First-principles data

We ran r2SCAN on KC3ON4H (space group #43) and found that its net moment is 0.00 μB/atom. We ran r2SCAN on AgSnSbTe3 (space group #156) and found that its energy of formation is -0.14 eV/atom. When BaTiN2 (space group #14) is calculated with r2SCAN, the bulk modulus is 76 GPa. When Ta2TcB2 (space group Pmmn) is calculated with r2SCAN, the volume is 11.8 Å³/atom. When CaSb2Te4 (space group #166) is calculated with r2SCAN+rVV10, the computed excess of a free layer's least direct gap over its band gap is 0.18 eV, the depth of a free layer's highest filled level below the vacuum's is 5.28 eV, the step in the vacuum level across a free layer is 0.00 eV, the computed excess of a free layer's band gap over the crystal's is 0.52 eV and the net moment of a free layer is 0 μB per nm². When Pa2CuAu3 (space group Imm2) is calculated with r2SCAN, the shear modulus is 60 GPa and the Young's modulus is 157 GPa. We ran r2SCAN on MgZnSeS (space group P3m1) and found that its density is 3.66 g/cm³, its energy above competing phases is 24 meV/atom and its cohesive energy is 3.41 eV/atom. When Ca3Zn3Al10Te20 (space group #1) is calculated with HSE06, the computed least direct gap is 2.20 eV.